DFT results

| Formula | System | Theory | Remark | Result |
|---|---|---|---|---|
| the reaction Ta((CH3)3CN)(N(CH3)2)2* → Ta((CH3)3CN)(N(CH3)2)* + N(CH3)2* on N-terminated ε-TaN(10-11) | - | optB88-vdW//rev-vdW-DF2 | this method puts whole depositions too far uphill | reaction energy for separately adsorbed reactants and products -0.08 eV |
| N(CH3)2* + SiI* formation from SiIN(CH3)2* on the (210) plane of HfSi with a terminating Si layer (unit cell edges b < c < a) | - | optB88-vdW//rev-vdW-DF2 | not checked against measurements | reaction energy for separately adsorbed reactants and products 0.44 eV |
| hydrogenated amorphous carbon (a-C:H) with 36% H (modelled as C96H54) | reaction C=C + NH3 → C(NH2)-CH of one molecule with one C=C bond, at one 1.36 Å bond picked for a low transition state, with the attacked C bonded to 3 C, and the double bond's other C to 3 C at angles of 117° and 124° to the bond | rev-vdW-DF2 on r2SCAN+rVV10 geometries | the same calculation in r2SCAN+rVV10 missed its lab check on reaction energies; the glass is a bond-switching model | reaction energy ΔE referenced to the isolated molecule and the bare glass, negative if favorable -0.25 eV |
| reaction Zr(CH3O)(MeCp)(CH3)* → Zr(MeCp)(CH3)* + CH3O* on Si-terminated ZrSi2(021) (axes c < a < b) | - | optB88-vdW//rev-vdW-DF2 | this method puts whole depositions too far uphill | reaction energy for separately adsorbed reactants and products -0.16 eV |
| silicon-rich amorphous SiN:H containing 13 at.% hydrogen (modeled as Si52N56H16) | reaction Si-Si + H2 → Si-H + H-Si of one molecule with one Si-Si bond, at one 2.26 Å Si–Si bond selected for a low-lying TS, attacked centre linked to 3 N and 1 Si, leaving centre to 3 N and 1 Si with its back bonds at 96°, 109° and 122° to that bond | r2SCAN on r2SCAN+rVV10 geometries | the same calculation in r2SCAN+rVV10 missed its lab check on reaction energies; the glass is a bond-switching model | reaction energy ΔE referenced to the isolated molecule and the bare glass, negative if favorable -0.08 eV |
| (110) surface of GaP, otherwise clean | reaction C2H5* + H* → C2H6(g) (recombinative desorption) at two bonded surface atoms (Ga-C2H5 and P-H), 1.25 nm² surface cell | rev-vdW-DF2//r2SCAN+rVV10 | not checked against measurements | reaction energy to the separated products 0.11 eV; E_adsorbed products − E_reactants, before desorption -0.15 eV; gaseous product desorption energy 0.26 eV |
| hydroxylated α-Al2O3(0001), with 15.3 bridging OH per nm² | reaction O-H* + (O)2GaEt* → (O)3Ga* + C2H6 (later ligand exchange; following O-H* + GaEt3 → O-GaEt2* + C2H6 and then O-H* + O-GaEt2* → (O)2GaEt* + C2H6; the grafted Ga is bonded to two O and one OH of the surface), 1.37 nm² surface cell | r2SCAN+rVV10 | not checked against measurements | reaction energy to the separated products 0.53 eV; E_adsorbed products − E_reactants, before desorption 0.33 eV; gaseous product desorption energy 0.20 eV |
| reaction Al(N(CH3)2)I2* → Al(N(CH3)2)I* + I* on Al-terminated D023-ZrAl3(110) | - | optB88-vdW//rev-vdW-DF2 | this method puts whole depositions too far uphill | reaction energy for separately adsorbed reactants and products -0.26 eV |
| the reaction AlH(CH3)2Cl* → AlH(CH3)2* + Cl* on Al-terminated NiAl(100) | - | RPBE//rev-vdW-DF2 | this method puts whole depositions too far uphill; a bond is so stretched that an adsorbate may be little more than its pieces | reaction energy for separately adsorbed reactants and products -0.24 eV |
| reaction Al(CH3)* → Al* + CH3* on Al/Co-terminated CoAl(110) precovered with 7.7 Al(CH3) per nm² | 0.91 nm² surface supercell | r2SCAN+rVV10//rev-vdW-DF2 | this method puts whole depositions too far uphill; the slab's lower magnetic state isn't used | reaction energy for separately adsorbed reactants and products 2.20 eV |
| hydroxylated α-cristobalite SiO2(101) (single silanols, 4.9 OH/nm²) | reaction O-Zr(NMe2)3* + N2H4 → O-Zr(NMe2)2(NHNH2)* + HNMe2 (co-reactant's ligand exchange; following O-H* + Zr(NMe2)4 → O-Zr(NMe2)3* + HNMe2; the grafted Zr is bonded to one O and one OH of the surface), 1.63 nm² surface cell | rev-vdW-DF2//r2SCAN+rVV10 | not checked against measurements; other bonds change too; the starting surface has a lower form | reaction energy from separated reactants to separated products -0.38 eV; ΔE (separated reactants → adsorbed products, before desorption) -0.96 eV; gaseous product desorption energy 0.58 eV |
| F-terminated β-Ga2O3(010) (11.6 F/nm²) | ligand transfer F* + GeCl4 → Cl* + GeFCl3, which hands Cl to a top Ga atom (originally bonded to 3 F and 2 O), surface unit cell of 1.37 nm² | HSE06-D3(BJ)//r2SCAN+rVV10 | not checked against measurements; the ligand ends on another atom; the surface is metastable, as it has a lower form | energy of the separated products relative to the most strongly bound state found 0.95 eV |
| SiH2I2* dissociation into SiH2I* and I* on Si-terminated TaSi2(10-12) with 7.9 preadsorbed Br atoms per nm² | 1.53 nm² surface supercell | rev-vdW-DF2 | not checked against measurements; the surface itself rearranges; an adsorbed state may be short-lived; it may split as it lands; the layer rearranges into a higher form than its reference, and a lower one may exist; the layer has a lower arrangement that the search missed; may include a further rebuilding of the surface | reaction energy for separately adsorbed reactants and products 0.67 eV |
| La2O3 (0001) (hexagonal, hydroxylated, 10.0 OH/nm²) | reaction O-H* + O-ZrCl3* → (O)2ZrCl2* + HCl (later ligand exchange; following O-H* + ZrCl4 → O-ZrCl3* + HCl; the grafted Zr is bonded to one O and two OH of the surface), surface cell area 1.20 nm² | rev-vdW-DF2//r2SCAN+rVV10 | not checked against measurements | reaction energy including product desorption, at the best site found 1.64 eV |
| splitting of CH2C(N)NC* into CH2CN* + CN* on the mixed aluminum/ruthenium-terminated RuAl(110) surface | - | rev-vdW-DF2 | not checked against measurements | reaction energy for separately adsorbed reactants and products -0.05 eV |
| B/P co-doped amorphous silica (3 B and 2 P per 14 Si, Si28B6P4O75 supercell) | reaction P=O + HCl → P(Cl)-OH of one molecule with one P=O bond, for one 1.45 Å P=O bond giving a low transition state and a low product, where the attacked P has 4 O nearest neighbours and the double-bonded O has 1 P | r2SCAN on r2SCAN+rVV10 geometries | the same calculation in r2SCAN+rVV10 missed its lab check on reaction energies; the glass is a bond-switching model | reaction energy ΔE referenced to the isolated molecule and the bare glass, negative if favorable 0.54 eV |
| hydrogenated amorphous silicon carbide (SiC:H) with 42% H (modelled as Si40C44H60) | reaction Si-C + H2S → Si-SH + H-C of one molecule with one Si-C bond, lowest found in a search over such bonds | rev-vdW-DF2 on r2SCAN+rVV10 geometries | the same calculation in r2SCAN+rVV10 missed its lab check on reaction energies; the glass is a bond-switching model | reaction energy ΔE referenced to the isolated molecule and the bare glass, negative if favorable -1.02 eV |
| bare (110) surface of rutile SnO2 | etch step *Sn + *OH + HBr(g) → *Sn-Br + H2O(g) (HBr turning OH into H2O; once the site has reacted with 1 HBr), 1.29 nm² supercell | RPBE//r2SCAN+rVV10 | not checked against measurements; sensitive to the slab's thickness | reaction energy from separated reactants to separated products 0.85 eV; reaction energy from separated reactants to separated products at the most favorable site found 0.18 eV; energy of the adsorbed products relative to the separated reactants -0.50 eV |
| dissociation of adsorbed SiFN(CH3)2 into adsorbed SiN(CH3)2 and F on Si/Ti-terminated C54 TiSi2(131) (a < b < c setting) | - | optB88-vdW//rev-vdW-DF2 | not checked against measurements | reaction energy for separately adsorbed reactants and products -0.63 eV |
| reaction AlH(CH3)2* → AlH(CH3)* + CH3* on Al/Rh-terminated RhAl(110) precovered with 7.9 CH3 per nm² | 1.01 nm² surface supercell | RPBE//rev-vdW-DF2 | this method puts whole depositions too far uphill; the surface itself rearranges; the layer rearranges into a higher form than its reference, and a lower one may exist | reaction energy for separately adsorbed reactants and products 1.46 eV |
| Si(100)-(2×1) surface with every surface dimer terminated by one I per atom | etch step (*Si)2(*SiI)SiI + I(g) → Si-I-Si, with the radical bridging the two atoms whose bond has parted (I• breaking the Si-Si back bond), surface unit cell of 1.18 nm² | RPBE//r2SCAN+rVV10 | not checked against measurements; includes the strain of a crowded layer; other bonds change too; without the halogen atom's spin-orbit coupling | reaction energy with the separated reactants as the zero of energy 1.50 eV |
| reaction Ti(CH3)Cp2* → TiCp2* + CH3* on Si/Ti-terminated Ti5Si3(0001) | - | rev-vdW-DF2 | this method puts whole depositions too far uphill; the program warned about an electronic state; an adsorbate's ring lies on the surface, and has nearly left its metal | reaction energy for separately adsorbed reactants and products -0.87 eV |
| WOI3(ads) → WI3(ads) + O(ads) on the W(110) surface | - | optB88-vdW//rev-vdW-DF2 | this method puts whole depositions too far uphill; a bond is so stretched that an adsorbate may be little more than its pieces | reaction energy for separately adsorbed reactants and products -0.77 eV |
| reaction SiH4* + F* → SiH3* + HF* on Si-terminated PtSi(011) (axes b < a < c) precovered with 5.1 F per nm² | 1.58 nm² surface supercell | RPBE//rev-vdW-DF2 | not checked against measurements; it may split as it lands; the surface itself rearranges | reaction energy for separately adsorbed reactants and products 0.45 eV |